Calculated properties

We ran ωB97M-V/SMD//B3LYP-D4 on the second intermediate in the aqueous cleavage of the Si-Si bond of Si(SiH3)(OH)F-SiH3 (a cluster model of silicon) by OH⁻ (3 further explicit waters, etchant at 1 mol/L, associative path; at this point: with the bond broken and a new group on the center) and found that its q_IAO(central Si) is 1.59 e and its IAO partial charge of the leaving silicon atom is -0.24 e.
When the recoil ejection of SiF from the surface of α-cristobalite SiO2(101) with 4.9 F per nm² (kick along the outward normal to the group SiF as a whole, which has 3 Si-O bonds to the surface and whose Si lies 1.45 Å below the highest atom, 1.63 nm² cell at 0 K) is calculated with r2SCAN molecular dynamics (remark: not checked against measurements; the threshold for a recoil of one of its atoms alone could be quite different), the recoil energy at the ejection threshold is 23.6 eV and the ratio of the threshold recoil energy Tth to the fixed-atom removal energy E_rem is 1.46.
When a V(Si) center in hafnon (hafnium silicate) (charge +1, spin 3/2, about Cs symmetry, nucleus: O with 2 Hf at 2.06 to 2.12 Å and 1 O at 2.19 Å, with the most spin) is calculated with PBEsol on HSE06 geometries (remark: this charge is never the stable one; a lower, rearranged state exists; the state is in doubt; the ground state is unsure), the a_iso(¹⁷O) is -11.8 MHz, the b(¹⁷O) in A∥ = a + 2b is -37.4 MHz, the quadrupolar coupling constant χ of oxygen-17 is -12.4 MHz and the spin density integrated over the atom's Voronoi cell is 0.760 electrons.
When tetrakis(dimethylamido)hafnium adsorbed on a full inhibitor layer of trimethylamine (bound by NMe3 → C3H8N* + ½ H2; 3.4 per nm²), less one molecule per cell, on bare W(110) (1.48 nm² cell) is calculated with optB88-vdW//r2SCAN+rVV10 (remark: not checked against measurements), the adsorption energy for molecular (undissociated) adsorption, negative if favourable is -1.01 eV.
We ran DFT-r2SCAN on off-center B on Ir's site in Ir (Fm-3m) and found that its ΔV_rel, 216-site supercell is 0.3 Å^3, its distance from the point-defect atom to the closest iridium atom is 2.05 Å, its off-center displacement of the B defect atom is 1.37 Å and its Bader net charge of the boron atom forming the defect is 0.48 e.
We ran RPBE//rev-vdW-DF2 on the surface dissociation step CH3C(CH)OH* + * → CH3C(CH)O* + H* on Al/Co-terminated CoAl(110) and found that its ETS − EIS, with the adsorbed reactant as initial state is 0.47 eV.
When rocksalt MgO with 2 Mg replaced by Be in a supercell of 16 formula units (pseudomorphic (111) film on TiN, one SQS supercell, P1 symmetry) is calculated with r2SCAN+rVV10 (remark: not checked against measurements), the computed band-gap energy is 5.26 eV.
When the surface reaction MoO2F_ads → MoO2_ads + F_ads on single-crystal Mo(321) is calculated with r2SCAN+rVV10//rev-vdW-DF2 (remark: the same calculation in rev-vdW-DF2 missed its lab check), the ETS − EIS, with the adsorbed reactant as initial state is 0.20 eV.
We ran DFT (LDA) on wurtzite AlN with Sc on 41.7% of the cation sites ((0001) film at -1% biaxial strain, one quasi-random Al28Sc20N48 cell) (remark: the same calculation in HSE06 missed its lab check) and found that its computed band-gap energy (counting any defect levels) is 3.18 eV.
When the gas-phase reaction In(acac)3 + NH3 → In(NH2)(acac)2 + Hacac (acac: acetylacetonato) is calculated with transition-state theory on PBE0-D3(BJ)//ωB97M-V (remark: not checked against measurements; the saddle lies below the separated products; the barrier from the reactants' complex may be much higher), the log10 k_eff (s⁻¹) per molecule at 100 Pa co-reactant pressure and 200 °C is -5.1, the log10 k_eff (s⁻¹) per molecule at 100 Pa co-reactant pressure and 300 °C is -3.8 and the log10 k_eff (s⁻¹) per molecule at 100 Pa co-reactant pressure and 400 °C is -2.9.
When an isolated neutral Ti–Zn atom pair (lowest electronic state found, relative to the separated-atom limit) is calculated with scalar-relativistic CCSD(T) (remark: not checked against measurements), the energy relative to the separated atoms at R = 0.2 Å is 11987.3 eV, the energy relative to the separated atoms at R = 0.25 Å is 7279.3 eV, the energy relative to the separated atoms at R = 0.3 Å is 4695.6 eV, the energy relative to the separated atoms at R = 0.35 Å is 3202.2 eV, the energy relative to the separated atoms at R = 0.4 Å is 2285.1 eV and the energy relative to the separated atoms at R = 0.45 Å is 1634.4 eV.
When an O atom (bonded to 1 Ga and 2 Zn; 3.76 Å from the defect) at interstitial H (charge -1; as H on metal; nearest metals Zn at 1.6 Å, Zn at 1.7 Å, Zn at 3.2 Å, Zn at 3.2 Å and Zn at 3.2 Å) in amorphous Ga-Zn mixed oxide with a molar Ga-to-Zn ratio of 1:5 is calculated with DFT-r2SCAN (remark: not checked against measurements; a learned potential made the glass; usually not the lowest form at this charge; without the cell's charged background, about 0.2 eV higher per unit of positive charge; with the core hole its sign may differ), the ΔEB(O 1s, initial state) with respect to the pristine-film O average is -0.49 eV and the initial-state O 1s core-level binding energy shift relative to the same atom in the defect-free structure is -0.09 eV.
In experiments on AlB2 (P6/mmm), a = 3.006 Å (hexagonal). We ran DFT-r2SCAN on aluminum diboride (No. 191) and found that its lattice constant a is 2.9937 Å and its lattice constant c is 3.2691 Å.
When the gas-phase ion-pair formation e⁻ + MoO2(NMe2) → MoO2⁻ + NMe2⁺ + e⁻ is calculated with PBE0-D3(BJ)//ωB97X-D3(BJ) (remark: not checked against measurements; a ground state's spin is unsure; the ion is taken intact, though it has a lower isomer), the thermodynamic energy threshold E_thr at 0 K is 10.42 eV.
When SiBr3N(CH3)2* → N(CH3)2* + SiBr3* on Si-terminated TaSi2(10-12) is calculated with harmonic transition-state theory on optB88-vdW//rev-vdW-DF2 (remark: the same calculation in rev-vdW-DF2 missed its lab check on barriers), the log10 k_fwd (s⁻¹) at 200 °C is 2.0, the log10 k_fwd (s⁻¹) at 300 °C is 3.9, the log10 k_fwd (s⁻¹) at 400 °C is 5.2, the log10 of the reverse rate constant in s⁻¹ at 300 °C, per site at unit coverages is -4.1 and the log10 of the probability of reaction per surface impingement from the gas at 300 °C is -6.9.
We ran DFT (LDA) on wurtzite GaN with B on 4.17% of the cation sites ((0001) film at -2% biaxial strain, one quasi-random Ga46B2N48 cell, lowest unconstrained path found for polarization reversal in 48 formula units) (remark: not checked against measurements) and found that its energy barrier for polarization reversal is 127.0 meV per formula unit.
We ran rev-vdW-DF2//r2SCAN+rVV10 on H2 adsorbed on a full inhibitor layer of (dimethylamino)trimethylsilane (bound by SiMe3(NMe2) + H* → SiC3H9* + C2H7N; 2.7 per nm²) on a-MoO3 surface (4.1 OH nm⁻²) representing the native oxide of molybdenum (supercell area of 1.46 nm²) (remark: r2SCAN+rVV10 missed its lab check on layers' densities and losses; one patch of a glass that a learned potential made) and found that its adsorption energy for molecular (undissociated) adsorption, negative if favourable is 0.03 eV.
We ran LAK on r2SCAN geometries on InAs (F-43m) at a substitutional S doping level of 2.8×10²⁰ cm⁻³ (As-site dopant fraction x = 1.56%) (periodic impurity array (q = 0), undoped r2SCAN+rVV10 latt. params., w/o SOC) (remark: the same calculation in HSE06 missed its lab check) and found that its computed change in the gap between the host-like VBM and CBM on doping is -0.032 eV.
When polar orthorhombic (Pca21) HfO2 with Gd on 3.12% of the cation sites and F on 1.56% of the anion sites (stress-free, one quasi-random Hf31GdO63F cell) is calculated with r2SCAN+rVV10, the εr^S (static, mean) is 20.9, the clamped static relative permittivity along a (long axis) is 18.6, the static dielectric tensor component ε22 at constant strain is 22.6 and the ε33^S (static, polar axis c) is 21.5.
We ran DFT-PBEsol on polar orthorhombic ZrO2 (space group 29) with cation-site Mg at 3.12% and compensating O vacancies on 1.56% of the O sublattice ((001)-oriented film, ε = -3% (biaxial), one Zr31MgO63 special quasirandom structure, monodomain, x1 along the long cell axis, x3 along P referenced to fluorite) (remark: not checked against measurements) and found that its second-order elastic constant C44 is 78 GPa, its second-order elastic constant C55 is 90 GPa and its second-order elastic constant C66 is 133 GPa.
When a C(O) center in monoclinic gallium oxide (O site with 3 Ga ligands, mean bond length 1.87 Å, net spin moment 1 μB when the charge is +5 and 0 μB when it is +4) is calculated with DD-r2SCAN (remark: it has rearranged away from the named sites; the same atoms are lower as another defect; an unsure charge correction; one vibration describes it poorly; such values missed their lab check), the Huang–Rhys factor S for relaxation in charge state +5 from the geometry of charge state +4 is 62, the ħΩ (charge +5, +5/+4 configuration coordinate) is 21 meV, the Huang–Rhys factor S for relaxation in charge state +4 from the geometry of charge state +5 is 89, the ħΩ (charge +4, +5/+4 configuration coordinate) is 24 meV and the emission linewidth at 0 K for electron capture by the +5 charge state is 0.38 eV.
We ran DFT-HSE06 on the V(N)–O(N) center in alpha-gallium nitride (most stable geometry for each charge state) (remark: not checked against measurements) and found that its Fermi level above EV at which the stable charge state changes between +1 and 0, for a hydrostatic volume change of -1.5% is 2.556 eV, its Fermi level above EV at which the stable charge state changes between +1 and 0, for a hydrostatic volume change of +1.5% is 2.573 eV, its ε(+1/0) − E_VBM at -2% biaxial (001) strain is 2.518 eV, its ε(+1/0) − E_VBM at +2% biaxial (001) strain is 2.457 eV, its ε(+1/0) − E_VBM for the lowest-energy orientation under [100] uniaxial stress at -1% strain is 2.463 eV and its ε(+1/0) − E_VBM for the lowest-energy orientation under [100] uniaxial stress at +1% strain is 2.508 eV.
We ran HSE06 on r2SCAN+rVV10 geometries on Ti-substituted Pca2₁ ZrO2, 6.25% of cation sites ((111) epitaxial film, biaxial strain of -2%, alloy modelled by one Zr30Ti2O64 SQS, spatially uniform switching by oxygen transit through the metal planes, via Pbcm) (remark: not checked against measurements) and found that its energy barrier for polarization reversal is 130.1 meV per formula unit.
When the etch step Cl2(g) → Cl (on 1 Al) + Cl (on 1 O) (Cl2 breaking its Cl-Cl bond) on bare α-Al2O3(0001) (1.37 nm² cell) is calculated with RPBE//r2SCAN+rVV10 (remark: not checked against measurements), the E_ads of the reactant prior to reaction (more negative = stronger binding) is -0.23 eV and the ΔE_rxn (separated reactants → product) is -0.19 eV.
When the gas-phase dissociative ionization e⁻ + SiH2(CF3) → SiH2 + CF3⁺ + 2 e⁻ is calculated with B2GP-PLYP-D3(BJ)//ωB97X-D3(BJ) (remark: not checked against measurements), the thermodynamic energy threshold E_thr at 0 K is 11.70 eV.
We ran HSE06 on r2SCAN+rVV10 geometries on 2L H-MoTe2 (parallel, AbA BcB) (site letters run upward, cations lowercase and anions uppercase, external field D/ε0 measured along the upward surface normal, nuclei fixed) (remark: not checked against measurements) and found that its out-of-plane electronic polarizability per unit area divided by ε_0 (slope of potential step vs. field) is 12.48 Å.
When Ge (Fd-3m) with P on 1.56% of the Ge sites (6.8×10²⁰ cm⁻³) (periodic array of neutral dopants, at the undoped r2SCAN lattice, no spin-orbit coupling, conduction band edge taken at L) is calculated with TASK on r2SCAN geometries (remark: the same calculation in HSE06 missed its lab check; the band edge that is followed isn't the host's outermost in this method), the computed change in the gap between the host-like VBM and CBM on doping is -0.034 eV.
When the reaction Mg(C2H5)* + Cl* → Mg vacancy + MgCl(C2H5)(g) at a top Mg atom (originally bonded to 5 Cl) on MgCl2 surface with (10-14) orientation (cell area 1.56 nm²) is calculated with r2SCAN+rVV10 (remark: not checked against measurements), the desorption energy of the volatile etch product is 2.88 eV.
We ran DFT-PBEsol on wurtzite Al0.67Sc0.33N co-doped with Zn on 4.17% of cation sites and O on 4.17% of anion sites (fully relaxed, single Al30Sc16Zn2N46O2 SQS) and found that its static relative permittivity εr normal to c at constant strain is 10.02 and its static dielectric constant parallel to c at constant strain, ε∥^S is 15.61.
We ran HSE06 ΔSCF on r2SCAN geometries on an In atom (with a share of the trapped electrons; neighbours O at 2.13, 2.21, 2.25, 2.37 and 2.45 Å; nearest metal Ga at 2.59 Å; 3.74 Å from the defect) at interstitial H (charge -1; as a hydroxyl; nearest metals Zn at 2.3 Å, Zn at 2.4 Å, Ga at 2.7 Å, Zn at 2.7 Å and Ga at 2.7 Å) in amorphous InGaZnO_x (In/Ga/Zn molar ratio 2/2/1) (remark: not checked against measurements; a learned potential made the glass; the structure isn't a minimum in HSE06; metals trap two of the electrons, and in HSE06 such forms are almost never as stable as charge +1; without the cell's charged background, about 0.2 eV higher per unit of positive charge) and found that its In 3d chemical shift in binding energy, referenced to the average of all In sites in the defect-free film is -0.51 eV.
We ran optB86b-vdW on a 6-layer stack of WS2 in AbA BcB CaC AbA BcB CaC stacking (sites lettered from the bottom, anions in capitals) (remark: not checked against measurements) and found that its mean electrostatic potential at the atomic positions in layer 2 referenced to that in layer 1 (bottom layer counted first) is -49.6 mV, its mean electrostatic potential at the atomic positions in layer 3 referenced to that in layer 2 (bottom layer counted first) is -57.6 mV, its mean electrostatic potential at the atomic positions in layer 4 referenced to that in layer 3 (bottom layer counted first) is -57.8 mV, its mean electrostatic potential at the atomic positions in layer 5 referenced to that in layer 4 (bottom layer counted first) is -57.8 mV and its mean electrostatic potential at the atomic positions in layer 6 referenced to that in layer 5 (bottom layer counted first) is -64.4 mV.
When the gas-phase dissociative ionization e⁻ + Si(NMe2)(OMe)3 → Si(OMe)3⁺ + NMe2 + 2 e⁻ is calculated with ωB97M-V//ωB97X-D3(BJ) (remark: not checked against measurements), the thermodynamic energy threshold E_thr at 0 K is 10.41 eV.